Simulation summary

Task: estimate the r2SCAN+D3(BJ) result for a 2D form of Sn$_3$GeSSe$_7$ (Cm) (2 monolayers).
Answer: hole effective mass (harmonic mean over directions) 0.327 m₀